According to r2SCAN, a (110) surface slab of TiW₂Mn (about 9 Å thick, with Nb for the outermost Ti) (remark: doubtful) has a WF of 4.76 eV.

According to PBE0, ZrSnSiGeO8 (I-4m2) has a calculated band gap Eg of 5.56 eV.

At the PBEsol level, Hf₂TiOs (#123) shows a density of electronic states g(E) within roughly 0.4 eV on either side of the Fermi level of 1.130 states/eV per atom.

According to r2SCAN, HfZrMoSi₂ (#65) has a formation energy of -0.83 eV per atom.